Simulation summary

r²SCAN+rVV10 predicts that MgInF5 [C2/c, no. 15] has a formation energy of -3.26 eV per atom.

r2SCAN gives HfNb2C2 [Immm] a formation energy of -0.74 eV per atom.

r2SCAN gives Li3Ho5S8 [R-3m] a formation energy of -2.18 eV per atom.

r2SCAN predicts that YCdIn [P-3m1, no. 164] has a formation energy of -0.52 eV per atom.